## La1 Si1 Zn1 [P-6m2]
DFT (r2SCAN) results
a: 4.209 angstrom
c-axis lattice parameter: 4.422 angstrom
mass density: 5.686 g/cm³
mean nearest-neighbour (NN) spacing: 2.715 angstrom
mean nearest-neighbour (NN) distance of silicon for a coordination number of 3: 2.430 angstrom

## K1 Li2 P1 [R3m]
DFT-PBEsol results
a: 4.320 angstrom
c-axis lattice parameter: 17.21 angstrom
mass density: 1.504 g/cm³
mean nearest-neighbour (NN) spacing: 2.620 angstrom

## strontium orthostannate (Sr2SnO4) [P2_1/m], under 4 GPa
DFT (r2SCAN) results
a: 6.039 angstrom
b: 5.920 angstrom
c-axis lattice parameter: 6.889 angstrom
mass density: 5.124 g/cm³
mean nearest-neighbour (NN) spacing: 2.077 angstrom

## F1 Na1 O4 S1 Zn1 [C2/c]
hybrid DFT (HSE06) results
a: 6.711 angstrom
b: 8.637 angstrom
c-axis lattice parameter: 7.160 angstrom
mass density: 3.566 g/cm³
mean nearest-neighbour (NN) spacing: 1.677 angstrom
conventional-cell β: 114.1 °

## germanium disulfide (GeS2) [I-42d], biaxially strained by +1.2% in the (110) plane
hybrid DFT (HSE06) results
a: 5.735 angstrom
c-axis lattice parameter: 9.121 angstrom
mass density: 3.028 g/cm³
mean nearest-neighbour (NN) spacing: 2.228 angstrom
minimum first-shell distance around Ge: 2.228 angstrom
maximum distance from Ge to its first-shell neighbors: 2.229 angstrom
experiment: unstrained GeS2 (II, I-42d): a = 5.48, c = 9.14 Å; unstrained GeS2 (orthorhombic, Fdd2): density 2.94 g/cm³ (single crystal)

## As3 In7 P2 Sb2 [R3m], under uniaxial strain of -0.75% in the [1-100] direction
DFT (r2SCAN) results
a: 4.348 angstrom
c-axis lattice parameter: 75.17 angstrom
mass density: 5.370 g/cm³
mean nearest-neighbour (NN) spacing: 2.633 angstrom
minimum first-shell distance around P: 2.565 angstrom
maximum distance from P to its first-shell neighbors: 2.633 angstrom

## Nb2MoO8 [P1], +0.8% biaxial strain in the (001) plane
DFT (r2SCAN) results
a: 3.885 angstrom
b: 4.014 angstrom
c-axis lattice parameter: 10.22 angstrom
mass density: 4.348 g/cm³
mean nearest-neighbour (NN) spacing: 1.823 angstrom
minimum first-shell distance around O: 1.716 angstrom

## δ-Al3Ni2 [P-3m1], under uniaxial strain of -2% in the [11-20] direction
DFT (r2SCAN) results
a: 4.006 angstrom
c-axis lattice parameter: 4.877 angstrom
mass density: 4.925 g/cm³
mean nearest-neighbour (NN) spacing: 2.408 angstrom
minimum first-shell distance around Ni: 2.394 angstrom
maximum distance from Ni to its first-shell neighbors: 2.740 angstrom
experiment: unstrained Al3Ni2 (δ, hP5, P-3m1): a = 4.04 Å; unstrained Al3Ni2 (P-3m1): density 4.787 g/cm³ (X-ray)

## rutile HfO2 [P42/mnm], -2% biaxial strain in the (001) plane
DFT (r2SCAN) results
a: 4.720 angstrom
c-axis lattice parameter: 3.250 angstrom
mass density: 9.654 g/cm³
mean nearest-neighbour (NN) spacing: 2.043 angstrom
minimum first-shell distance around O: 2.043 angstrom
maximum distance from O to its first-shell neighbors: 2.077 angstrom
experiment: unstrained HfO2 (phase not stated): density 10.2 g/cm³

## ordered Ta0.5Nb0.5Au4 [Cmmm]
DFT (r2SCAN) results
a: 4.155 angstrom
b: 20.28 angstrom
c-axis lattice parameter: 4.154 angstrom
mass density: 17.55 g/cm³
mean nearest-neighbour (NN) spacing: 2.881 angstrom

## ordered Mg0.4Zn0.6S [R3m]
hybrid DFT (HSE06) results
a: 3.899 angstrom
c-axis lattice parameter: 47.93 angstrom
mass density: 3.198 g/cm³
mean nearest-neighbour (NN) spacing: 2.373 angstrom
minimum first-shell distance around Mg: 2.412 angstrom
maximum distance from Mg to its first-shell neighbors: 2.455 angstrom

## SiP [P-3m1], -2% biaxial strain in the (0001) plane
r2SCAN+D3(BJ) results
a: 3.450 angstrom
c-axis lattice parameter: 7.733 angstrom
mass density: 2.461 g/cm³
mean nearest-neighbour (NN) spacing: 2.233 angstrom
minimum first-shell distance around P: 2.233 angstrom
maximum distance from P to its first-shell neighbors: 2.233 angstrom
experiment: unstrained SiP (Cmc21): density 2.4 g/cm³ (powder)